Crystal & Space group & Functional & Result \\
\hline
UIBr₂ & No. 63 & HSE & calculated direct gap Eg^dir 1.66 eV \\
C₁₄H₁₄BrNO & No. 2 & r2SCAN+rVV10 & me* at 15° from a 4.9 m₀; effective mass mn* for electrons 11° away from [011̄] 7.2 m₀ \\